Task: estimate the HSE06 result for Zr on Mo's site in free-standing monolayer 2H-MoTe2 (remark: such sites, shapes and spins missed their lab check).
Answer: Zr–Te bond length to the nearest neighbor (q = +1) 2.84 angstrom, atomic charge of Zr by Bader partitioning, total charge +1 1.63 e, Zr–Te bond length to the nearest neighbor (q = 0) 2.83 angstrom, atomic charge of Zr by Bader partitioning, total charge 0 1.62 e, total spin moment, charge state -1 1 Bohr magnetons and Zr–Te bond length to the nearest neighbor (q = -1) 2.81 angstrom